*SiCl3CH3 decomposition to *CH3 + *SiCl3 over the Si-terminated (021) facet of ZrSi2 (lattice constants c < a < b); r2SCAN+rVV10//rev-vdW-DF2 (remark: not checked against measurements); reaction energy with each species adsorbed separately -1.24 eV
monoclinic ZrO2 (P21/c), Hg on Zr's site, net spin 1 μB at charge -1 and 0 μB at charge -2; r2SCAN meta-GGA (remark: one charge is never the lowest (negative U); such energies were too low in their lab check); vertical transition energy for radiative electron capture, initial charge state -1 2.46 eV; E_abs for electron photoemission to the conduction band from q = -2 (vertical) 3.93 eV
α-quartz SiO2 (P3221), F-B pair (F_O–B_Si), charge 0, C1 symmetry, local vibrational mode: the 3rd highest of 5, in a phonon gap; PBEsol at r2SCAN's lattice (remark: its lab check passed, but had no case like this); harmonic wavenumber 916 cm-1
gas-phase dissociative electron attachment e⁻ + SiH2(OEt)2 → SiH(OEt)2⁻ + H; B2GP-PLYP-D3(BJ)//ωB97X-D3(BJ) (remark: not checked against measurements); thermochemical onset at 0 K 2.76 eV
Hf3AlN (Cmcm), axes a < c < b; r2SCAN meta-GGA; a 3.307 Å; b-axis length 11.351 Å; c-axis length 8.853 Å
3C-SiC, C-site Co (Co_C), q = +1, Co relaxed off-site to a vacancy–interstitial-like geometry, no electron–phonon scattering, defect density 1e20 cm⁻³, T = 300 K, relaxation time approximation; PBEsol (partly with r2SCAN force constants) + T-matrix and Boltzmann transport (remark: the same calculation in r2SCAN missed its lab check on dopants that give free carriers; the defect's scattering is probably a little low; may not be converged in the phonon mesh; from a small supercell, whose images affect the defect strongly; rough, as a distortion around the defect is nearly unstable); upper cutoff frequency for 50% of the cumulative phonon thermal conductivity 4.1 THz; MFP below which phonons contribute 50% of the lattice thermal conductivity 220 nm
product complex of the gas-phase protolysis Ru(EtCp)2 + HCl → Ru(EtCp)Cl + EtCpH, singlet; EtCpH: 1-ethylcyclopentadiene; r2SCAN-D4//ωB97X-D3(BJ) (remark: not checked against measurements); H(298 K) − ΣH(free reactants, 298 K) 15.0 kJ mol⁻¹
amorphous InGaZnO4, H atom (of a hydroxyl; nearest O at 0.970 and 2.50 Å; its O has Zn at 1.96 Å (which has 4 O), Ga at 2.08 Å (5 O), Zn at 2.31 Å (5 O)) at interstitial H (charge -1; as a hydroxyl; nearest metals Zn at 2.4 Å, Ga at 2.4 Å, Zn at 2.7 Å, In at 3.1 Å and In at 3.3 Å); HSE06 on r2SCAN geometries (remark: such values missed their lab check, which had only other elements; a learned potential made the glass; metals trap two of the electrons, and in HSE06 such forms are almost never as stable as charge +1; includes a lasting rearrangement of the glass); C_Q(²H) 0.293 MHz; η (EFG) 0.01
flat-layered hexagonal phase of ZnO, with out-of-plane buckling not allowed, epitaxial constraint: wurtzite-phase (0001), biaxial strain +1%; r2SCAN+rVV10; volume per cation 21.83 Å³; ratio of the c to the a lattice parameter 1.458; mean in-plane stress (tensile positive) -16.3 GPa
SiH4* → SiH3* + H* on the Ni/Si-terminated NiSi(010) surface (lattice parameters b < a < c); harmonic transition-state theory on optB88-vdW//rev-vdW-DF2 (remark: the same calculation in rev-vdW-DF2 missed its lab check on barriers); log10 of the forward rate constant in s⁻¹ at 200 °C 12.0; log10 of the forward rate constant in s⁻¹ at 300 °C 12.2; log10 of the forward rate constant in s⁻¹ at 400 °C 12.4; log10 of the reactive sticking coefficient at 300 °C 0.0
bare, unpassivated (110) RuAl, surface Al atom (bonded to 6 Ru and 3 Al, and to F of the adsorbate; level with the adsorbate-free surface's top heavy atom) beside reacted CF2 (split into CF (on Ru) and F (on Al)), adsorption density 1.00 nm⁻²; r2SCAN ΔSCF on r2SCAN+rVV10 geometries (remark: its lab check passed, but had no case like this; other products may be lower); Al 2p3/2 binding energy shift relative to the substrate peak 1.13 eV; initial-state part of BE(Al 2p3/2) − BE(substrate Al 2p3/2) 0.99 eV; core-hole screening contribution to the Al 2p3/2 BE shift relative to the substrate signal 0.14 eV
initially bare Si(100), with buckled dimers (p(2×2)), then modified (added HF: 6.8 per nm²), recoil ejection of F from the surface, kick along the outward normal to the F atom, which has 1 F-Si bond to the surface and is outermost, 1.18 nm² cell at 0 K, one trajectory after a recoil of 8.629 eV; r2SCAN molecular dynamics; restoring force on the fluorine atom at t = 75.25 fs 0.30 eV/Å
gaseous SiF, name: fluorosilylidyne radical; ωB97X-D3(BJ); zero-point vibrational energy 0.053 eV; ω_e 852 cm-1
NiAl (Pm-3m), free-standing 1.21 nm thick (110) film, 6 atomic layers, with 8.6 N atoms/nm² adsorbed in an ordered layer on the top face, 300 K, current along [001]; RPBE on rescaled r2SCAN geometries (remark: not checked against measurements); ballistic Landauer conductance per width 12.2 G₀/nm; ballistic conductance per unit area 0.766 ×10¹⁵ S/m²; ballistic conductance per unit area relative to bulk 0.794; (σ/τ)/(σ/τ)_bulk at equal constant τ 0.537; fraction of the adsorbate-free film's ballistic conductance along the same lattice direction 0.788
I2 adsorbed on hydroxylated α-Al2O3(0001), with 15.3 bridging OH per nm², coverage 0.73 per nm², intact; HSE06-D3//r2SCAN+rVV10 (remark: not checked against measurements); electronic adsorption energy ΔE_ads, exothermic negative -0.87 eV
bare Mo(110) surface, C atom (bonded to H and 2 C, and to Mo of the surface; C-C 1.43 to 1.45 Å, C-surface Mo 2.58 Å) of intact adsorbed aniline, adsorption density 0.89 nm⁻²; r2SCAN ΔSCF on r2SCAN+rVV10 geometries (remark: not checked against measurements); C 1s binding energy plus the adsorbate-free surface's work function, relative to the binding energy of C bonded to H and 2 C in aniline vapor with heavy neighbors 1.39 and 1.39 Å away -0.81 eV; initial-state part of the C 1s shift (relative to C bonded to H and 2 C in gaseous aniline, 1.39 and 1.39 Å from its heavy neighbours, after adding the adsorbate-free surface's work function) 2.10 eV; final-state (screening) part of the C 1s shift (relative to C bonded to H and 2 C in gaseous aniline, 1.39 and 1.39 Å from its heavy neighbours, after adding the adsorbate-free surface's work function) -2.91 eV